DFT results

- Mg5LaAg4 in P4/mmm: r2SCAN unit cell dimension a 3.310 Å, unit-cell edge length c 18.59 Å
- W2S3Te in P2/m: LDA (remark: doubtful: it includes the strain energy of another functional's geometry) formation energy per atom -0.8 eV per atom
- Sn2TaS2Se4 in P3m1, neutral vacant selenium site (site 3 of 4), 36-atom supercell, referenced to the pure elements: rVV10 formation enthalpy 1.0 eV
- SnCuPdPt in I-4m2, cobalt atom occupying a platinum lattice site, 1 in every 8 substituted: HSE06 (remark: doubtful) substitution energy 2.0 eV